DFT results

Compound & Symmetry & System & Method & Remark & Result & measured \\
\hline
BeS & P4$_2$/mnm, No. 136 & - & HSE & - & theoretical band gap 4.30 eV & BeS (F-43m): band gap 5.5 eV \\
Y$_5$SbP$_4$ & Immm, No. 71 & - & AM05 & doubtful: it includes the strain energy of another functional's geometry & E$_f$ -1.49 eV atom⁻¹ & - \\
Li$_2$NiO$_2$ & P$\bar{3}$m1, No. 164 & - & r²SCAN & - & highest spin moment of any atom 1.654 μB & - \\
Ni2CuAl & Pmmm & - & MACE-MPA-0 (machine-learned potential) & - & modulus of rigidity (Hill average) 55.36 GPa; polycrystalline Young's modulus (Hill) 148.9 GPa; ν$_{VRH}$ 0.345; polycrystalline longitudinal elastic wave velocity v$_l$ 5.626 km/s; transverse wave speed c$_T$ in a polycrystalline solid 2.739 km/s; θ$_D$ from the mean sound velocity 403.6 K & - \\
ScInN$_2$ & P3m1, No. 156 & -4.5% uniaxial strain parallel to [1$\bar{1}$00] & MS-B86bl & - & atomic volume 15.2 Å³ per atom & - \\
BaSi4O9 & C2 & - & GGA-PBEsol & - & static relative permittivity 10.8 & - \\
Cs2TlCl3 & Immm & -0.75% biaxial strain in the (001) plane & GGA-PBEsol & - & atomic volume 37.3 Å³ per atom & - \\
Ba2TlSbO6 & I4/m & - & GGA-PBEsol & doubtful: the cell is unstable against strain in DFT & single-crystal elastic constant C11 199.8 GPa; single-crystal elastic constant C12 83.25 GPa; single-crystal elastic constant C13 90.85 GPa; single-crystal elastic constant C33 191.5 GPa; single-crystal elastic constant C44 -95.53 GPa & - \\
BaPdNiAl & R3m, No. 160 & - & r²SCAN & - & atomic volume 22.7 Å³ per atom & - \\
Cu$_2$CdGeS$_2$Se$_2$ & Fmm2, No. 42 & (001) plane strained biaxially by -1.2% & GGA-PBEsol & - & E(ε) − E(0) 1.539 meV/atom; average of the two in-plane principal stresses (tension taken as positive) -0.991 GPa & - \\
La2SbTe & P4/mmm & - & PET-OMat-S (machine-learned potential) & - & compression modulus 55 GPa & - \\
Ti$_3$GeN$_2$ & P6$_3$/mmc, No. 194 & - & HSE & doubtful: it includes the strain energy of another functional's geometry & E$_f$ -1.45 eV atom⁻¹ & - \\